When Cd3Ga2Te2O12 [I4_1/acd] is calculated with r²SCAN, the net moment is 0.00 μB/atom.
We ran r2SCAN+rVV10 on Os2TiSn [Fm-3m] and found that its net moment is 0.00 μB/atom.
When Sr4La5In5Ta2O24 [P-1] is calculated with r²SCAN, the net moment is 0.00 μB/atom.
When WMoO6 [R3m] is calculated with HSE06, the net moment is 0.00 μB/atom.